{"compound": "monoclinic InMo3O6", "space_group": "P2_1/m", "method": "r²SCAN+rVV10", "magnetization M [μ_B/atom]": 0.00}